ordered V3Sn0.5Ge0.5 [Pm-3], Ga dopant on a Sn site, 1 out of 4
functional: DFT (r2SCAN)
lattice parameter a: 4.816 Å
average nearest-neighbor distance at the 12-coordinate dopant site: 2.648 Å
per-atom volume change ΔV/V_0: -1.380 %

CsKMg2As2 [P4mm]
functional: hybrid DFT (HSE06)
lattice parameter a: 4.588 Å
c: 8.482 Å
density: 3.445 g/cm^3
avg. NN distance r_NN: 2.998 Å
mean nearest-neighbour (NN) distance of arsenic for a coordination number of 4: 2.726 Å

α-NiMoO4 [C2/m], As substituting for Ni (site 2 of 2), 1 in 4
functional: DFT (r2SCAN)
lattice parameter a: 9.734 Å
unit-cell edge length b: 8.671 Å
c: 7.750 Å
average nearest-neighbor distance at the 6-coordinate dopant site: 2.193 Å
per-atom volume change ΔV/V_0: 3.143 %

Zr3Ti4N7 [R-3m]
functional: DFT (r2SCAN)
lattice parameter a: 3.108 Å
c: 53.18 Å